[r²SCAN] V_O + 2 F near the a-HfO2/a-SiO2 interface, at a depth of 2.7 Å in amorphous HfO2 from interface 1 (remark: one site in one model; one charge is only metastable; the glass itself may hold the carrier; includes a wider rearrangement of the stack; the same calculation in HSE06 missed its lab check): E(+1/0) − EV, with EV of amorphous HfO2 = -0.83 eV